r2SCAN+rVV10 run on BaCuTaS4 (P21/m), (111) face, outermost layer CuS, subsurface S and S finished: Δz of surface S (positive away from the slab center) = 0.17 angstrom, Δz of surface Cu (positive away from the slab center) = -0.41 angstrom
r²SCAN run on CaIn5O8 (F-43m), (110) face, outermost layer half a plane of O, subsurface half a plane of In, half a plane of O and CaIn3O4 finished: Δz of surface O (positive away from the slab center) = -0.03 angstrom
r²SCAN run on Mn2Ir (Cmcm), (131) face, outermost layer Mn2Ir, subsurface Mn2Ir finished: Δz of surface Ir (positive away from the slab center) = -0.10 angstrom, Δz of surface Mn (positive away from the slab center) = 0.05 angstrom
r²SCAN run on YMg2Co (P-1), (010) face, outermost layer Y, subsurface MgCo finished: Δz of surface Y (positive away from the slab center) = -0.12 angstrom
r²SCAN run on FeIr7 (Fm-3m), (110) face, outermost layer half a plane of Ir, subsurface FeIr3 finished: Δz of surface Ir (positive away from the slab center) = -0.18 angstrom
r2SCAN+U+rVV10 run on CoC8O4F4·4H2O (P-1), (011) face, outermost layer F, subsurface H finished: Δz of surface F (positive away from the slab center) = 0.03 angstrom
r²SCAN run on hexagonal YH3 (P63cm), (10-10) face, outermost layer H, subsurface YH, H and YH3 finished: Δz of surface H (positive away from the slab center) = 0.13 angstrom
r²SCAN run on K3NS2O6·H2O (P-1), (01-1) face, outermost layer O, subsurface 2 O finished: Δz of surface O (positive away from the slab center) = -0.04 angstrom
r2SCAN+U run on grattarolaite (Fe3O3(PO4)) (R3m), (11-20) surface, ending in half a plane of FeO over half a plane of FeO and O finished: Δz of surface Fe (positive away from the slab center) = -0.77 angstrom, Δz of surface O (positive away from the slab center) = 0.05 angstrom
r²SCAN run on Nb5GaSb2 (I4/mcm), (100) face, outermost layer Nb, subsurface Sb finished: Δz of surface Nb (positive away from the slab center) = -0.43 angstrom
r2SCAN+rVV10 run on ordered HgTe0.5Se0.25S0.25 (I-42m), (102) face, outermost layer Hg4Te2SeS, subsurface Hg4Te2SeS finished: Δz of surface Se (positive away from the slab center) = 0.11 angstrom, Δz of surface S (positive away from the slab center) = 0.01 angstrom, Δz of surface Te (positive away from the slab center) = 0.28 angstrom
r²SCAN run on CaMg2Pt (Pnma), (011) surface, ending in CaMg over Pt finished: Δz of surface Mg (positive away from the slab center) = -0.14 angstrom, Δz of surface Ca (positive away from the slab center) = -0.03 angstrom
r²SCAN run on Ca2Pd3GaSi4 (P-4m2), (112) face, outermost layer PdSi, subsurface Ca2PdGaSi2 finished: Δz of surface Si (positive away from the slab center) = -0.07 angstrom, Δz of surface Pd (positive away from the slab center) = -0.26 angstrom
r²SCAN run on Cr4AlB6 MAB phase, (010) face, outermost layer half a plane of Al, subsurface Cr finished: Δz of surface Al (positive away from the slab center) = -0.05 angstrom
r2SCAN+rVV10 run on Ca2Cu (Pnma), (100) face, outermost layer Cu, subsurface 2 Ca finished: Δz of surface Cu (positive away from the slab center) = -0.55 angstrom
r²SCAN run on MgHfO3 (R-3), (10-14) face, outermost layer half a plane of O, subsurface 2 O and MgHf finished: Δz of surface O (positive away from the slab center) = -0.06 angstrom
r²SCAN run on ZrNi2P2 (I4/mmm), (001) face, outermost layer half a plane of Zr, subsurface P finished: Δz of surface Zr (positive away from the slab center) = -0.44 angstrom
r2SCAN+U run on CaFe2O(BO3)2 (R32), (10-14) face, outermost layer O, subsurface Fe finished: Δz of surface O (positive away from the slab center) = 0.14 angstrom
r²SCAN run on normal spinel Mg2TiO4 (Fd-3m), (100) face, outermost layer half a plane of Mg2O4, subsurface Ti finished: Δz of surface Mg (positive away from the slab center) = -0.47 angstrom, Δz of surface O (positive away from the slab center) = 0.19 angstrom
r²SCAN run on CoPd8 (I4/mmm), (100) face, outermost layer 3 Pd, subsurface CoPd2 finished: Δz of surface Pd (positive away from the slab center) = -0.06 angstrom
r²SCAN run on ZrTaSb (I4/mmm), (110) surface, ending in half a plane of Ta over ZrSb finished: Δz of surface Ta (positive away from the slab center) = -0.26 angstrom
r²SCAN run on SrMo2(PO4)3 (R-3c), (01-12) face, outermost layer half a plane of Sr, subsurface O finished: Δz of surface Sr (positive away from the slab center) = -0.80 angstrom
r2SCAN+rVV10 run on InGa2Cl7 (Pna21), (100) face, outermost layer Cl, subsurface Cl, Cl and InGa finished: Δz of surface Cl (positive away from the slab center) = -0.03 angstrom
r²SCAN run on Ca4P2O (I4/mmm), (101) surface, ending in half a plane of CaO over Ca finished: Δz of surface Ca (positive away from the slab center) = 0.00 angstrom, Δz of surface O (positive away from the slab center) = -0.07 angstrom
r2SCAN+rVV10 run on Hg2CdSe2S (Cmc21), (110) face, outermost layer HgCdSeS, subsurface Hg2Se2 finished: Δz of surface Se (positive away from the slab center) = 0.12 angstrom, Δz of surface Hg (positive away from the slab center) = -0.18 angstrom, Δz of surface S (positive away from the slab center) = 0.07 angstrom, Δz of surface Cd (positive away from the slab center) = -0.68 angstrom
r²SCAN run on Mg2PdO4 (Cmmm), (010) surface, ending in half a plane of PdO2 over O finished: Δz of surface O (positive away from the slab center) = -0.06 angstrom, Δz of surface Pd (positive away from the slab center) = -0.03 angstrom
r²SCAN run on Zr3O (P6322), (0001) surface, ending in half a plane of O over 3 Zr finished: Δz of surface O (positive away from the slab center) = -0.34 angstrom
r²SCAN run on ScIrGe (Pnma), (101) surface, ending in ScGe over Sc finished: Δz of surface Sc (positive away from the slab center) = -0.21 angstrom, Δz of surface Ge (positive away from the slab center) = 0.03 angstrom
r²SCAN run on YZr3N4 (Cmmm), (110) face, outermost layer half a plane of YZr, subsurface 2 N finished: Δz of surface Zr (positive away from the slab center) = -0.36 angstrom, Δz of surface Y (positive away from the slab center) = -0.04 angstrom
r²SCAN run on NpSi (Cmcm), (021) surface, ending in Np over Si finished: Δz of surface Np (positive away from the slab center) = -0.06 angstrom
r²SCAN run on Ta3Mo5 (Immm), (013) face, outermost layer half a plane of Ta, subsurface Ta and Mo finished: Δz of surface Ta (positive away from the slab center) = -0.18 angstrom
r²SCAN run on TiCoAs (Pnma), (001) face, outermost layer Co, subsurface As finished: Δz of surface Co (positive away from the slab center) = -0.25 angstrom